formula & method & average frequency weighted by the Li partial VDOS [cm⁻¹] & average frequency weighted by the Fe partial VDOS [cm⁻¹] & average frequency weighted by the H partial VDOS [cm⁻¹] & average frequency weighted by the P partial VDOS [cm⁻¹] & average frequency weighted by the O partial VDOS [cm⁻¹] \\
\hline
tavorite lithium iron hydroxyphosphate & r²SCAN+U & 356 & 252 & 1702 & 640 & 498 \\